DFT results

1. amorphous SiO<sub>2</sub> with 4.1 OH per 100 Å² of surface, reaction BuCCH → C6H9* + H* (by C-H scission, opening one of the surface's Si-O bonds; BuCCH = 1-hexyne), lateral cell area: 1.45 nm²: rev-vdW-DF2//r2SCAN+rVV10 (remark: not checked against measurements; one patch of a glass that a learned potential made; the slab has a lower form) reaction energy (from the separated reactants to the adsorbed products, with the surface annealed) -0.17 eV